{"formula": "GaAlAsSb", "sg": "R3m", "case": "+2.25% shear strain between [0001] and [1-100]", "xc": "DFT (PBEsol)", "lowest optical phonon frequency at Γ (imaginary shown as negative) [cm^-1]": 48.21}